{"formula": "C12H14HgN6S2", "sg": "P-1", "xc": "r2SCAN+rVV10", "theoretical band gap [eV]": 2.39}
{"formula": "La₂BrCl₅", "sg": "Pm", "xc": "hybrid DFT (HSE06)", "theoretical band gap [eV]": 5.42}
{"formula": "Tl2Pd3(P2O7)2", "sg": "Imma", "xc": "hybrid DFT (HSE06)", "theoretical band gap [eV]": 3.39}
{"formula": "C14H12BrNO", "sg": "P-1", "xc": "hybrid DFT (HSE06)", "theoretical band gap [eV]": 2.79}
{"formula": "Mg₄PbSi", "sg": "P4/mmm", "xc": "hybrid DFT (HSE06)", "theoretical band gap [eV]": 0.00}
{"formula": "Ho-124 (Ba₂HoCu₄O₈)", "xc": "hybrid DFT (HSE06)", "remark": "4f levels left out", "theoretical band gap [eV]": 0.00}
{"formula": "Ba₃Pd₂", "sg": "R3̄c", "xc": "DFT (r2SCAN)", "theoretical band gap [eV]": 0.00}
{"formula": "BaIn2PaBr8", "sg": "P2/m", "xc": "hybrid DFT (HSE06)", "theoretical band gap [eV]": 2.96}
{"formula": "AuCrO₄", "sg": "P2₁/m", "xc": "hybrid DFT (HSE06)", "theoretical band gap [eV]": 1.09}
{"formula": "Ba₂Nb₁₅O₃₂", "sg": "R3̄", "xc": "hybrid DFT (HSE06)", "theoretical band gap [eV]": 0.11}
{"formula": "Ra₂LuCmO₆", "sg": "Fm3̄m", "xc": "DFT (r2SCAN)", "theoretical band gap [eV]": 0.00}
{"formula": "KAuI4", "sg": "P21/c", "xc": "hybrid DFT (HSE06)", "theoretical band gap [eV]": 0.88}
{"formula": "BaAg₂Sn", "sg": "R3̄m", "xc": "DFT (r2SCAN)", "theoretical band gap [eV]": 0.00}
{"formula": "NdAgAs₂", "sg": "P4/nmm", "xc": "DFT (r2SCAN)", "remark": "4f levels left out", "theoretical band gap [eV]": 0.00}
{"formula": "Y₂NiSi", "sg": "P2₁/m", "xc": "DFT (r2SCAN)", "theoretical band gap [eV]": 0.00}
{"formula": "YTa₃C₄", "sg": "Cmmm", "xc": "DFT (r2SCAN)", "theoretical band gap [eV]": 0.00}